Al (Fm-3m), randomly distributed Mo_Al substitutional defects, concentration of 12.0 per 100 host sites, no thermal vibrations, isotropic average by LDA + Kubo-Greenwood on PBEsol geometries => residual resistivity ρ0 96.9 μΩ cm, ρ_res/c (c = defect concentration) 8.1 μΩ cm per % of sites
Rh (Fm-3m), randomly placed Zr atoms on Rh sites, 12.0 per 100 lattice sites, atoms at rest, averaged over directions by LDA + Kubo-Greenwood on PBEsol geometries => residual resistivity ρ0 38.2 μΩ cm, ρ_res/c (c = defect concentration) 3.2 μΩ cm per % of sites
RuAl (Pm-3m), randomly placed Ni atoms on Ru sites, 11.8 per 100 lattice sites, or 24% of the Ru sites, atoms at rest, averaged over directions by LDA + Kubo-Greenwood on PBEsol geometries => residual resistivity ρ0 28.8 μΩ cm, ρ_res/c (c = defect concentration) 2.4 μΩ cm per % of sites